DFT results

HgZnSeS (P3m1) was studied in PBE, where its volume per atom equals 25.1 Å³ per atom. Within PET-OMAD-S (machine-learned potential), the (100) surface of Ga2AlP3 (I-4m2) (3.9 Å film) is found to have a surface energy γ of 0.77 J/m2. Within CHGNet 0.3.0 (machine-learned potential), In2VPO8 (Amm2) is found to have a modulus of rigidity (Hill average) of 27.11 GPa, an E_Hill of 71.41 GPa, a highest phonon frequency at q = 0 for the cell used in the calculation of 953.3 cm-1, a ΔH_mix relative to InVO4 (Cmcm) and InPO4 (Cmcm) of 10.60 meV/atom, a ν_H of 0.317 and an isotropic aggregate V_P of 4.721 km s⁻¹. A sheet of In2GaSeS3 (P3m1) (2 layers) was studied in r2SCAN+rVV10, where its computed electronic band gap equals 0.00 eV. Within LDA, fluorite-type CoSi2 (111) (Fm-3m) (12.3 Å thick film) is found to have an electronic DOS in a window of about ±0.2 eV centered on the Fermi energy of 0.525 states/eV per atom. ZrTiSi4 (Amm2) was studied in LDA, where its electronic DOS in a window of about ±0.4 eV centered on the Fermi energy equals 0.264 states/eV per atom. Within LDA, V_Sb^0 (site 2 of 5) in In2Ga4AsSb5 (Pm) (24-atom simulation cell, with respect to the elemental phases) (remark: doubtful: it includes the strain energy of another functional's geometry) is found to have an energy of formation of 2.89 eV. Within PBEsol, Co2Cu3 (001) (Immm) (18.4 Å thick film) is found to have an electronic DOS in a window of about ±0.2 eV centered on the Fermi energy of 0.998 states/eV per atom, a DOS spin polarization near E_F of -66.12 % and a largest local spin magnetic moment μ_spin of 1.698 μB. Within r2SCAN+D3(BJ), the (100) surface of D023 ZrAl3 (I4/mmm) (6.0 Å film) is found to have a WF of 4.37 eV. When ZrAl3 (phase not stated) is measured, the work function is 3.31 eV (1400 K, approximate). Within PBEsol, ordered Ta0.5Nb0.5N (10-10) (P-3m1) (10.1 Å thick film) is found to have an electronic DOS in a window of about ±0.2 eV centered on the Fermi energy of 0.357 states/eV per atom. The (110) surface of NiS (Fm-3m) (13.2 Å film) was studied in r2SCAN, where its electronic DOS in a window of about ±0.2 eV centered on the Fermi energy equals 0.743 states/eV per atom. Cs2SiF6 (110) (Fm-3m) (6.3 Å thick film) was studied in HSE06@PBE, where its computed minimum vertical band gap equals 8.409 eV.